Calculations on AuPt (P-6m2) ((0001) plane strained biaxially by +2.25%) with PET-OMAD-S (machine-learned potential) yield an average volume per atom of 16.2 Å^3/atom.

With GFN1-xTB (tight binding), we obtain for VMo2WS8 (Imm2) (remark: doubtful: it relaxed to a cell whose proportions differ from the given one's by over 8%) an average volume per atom of 16.9 Å^3/atom.

With PET-OMat-S (machine-learned potential), we obtain for ordered Ta0.5Nb0.5P (P3m1) an average volume per atom of 19.3 Å^3/atom.

With PBEsol, we obtain for Ni7Si4 (P-6m2) ((0001) plane strained biaxially by +0.5%) an average volume per atom of 11.2 Å^3/atom.

Calculations on AlY2InN4 (P-4m2) (under uniaxial strain of +0.5% in the [100] direction) with PBE yield an average volume per atom of 15.2 Å^3/atom.

With PET-OMat-S (machine-learned potential), we obtain for NbAlCr2Se6 (R3) an average volume per atom of 20.9 Å^3/atom.

With PBEsol, we obtain for Be2PbGe2 (P4/nmm) (under uniaxial strain of +3% in the [100] direction) an average volume per atom of 16.8 Å^3/atom.

With RPBE, we obtain for Cu4SiCO6 (C2) (at 2 GPa) an average volume per atom of 14.6 Å^3/atom.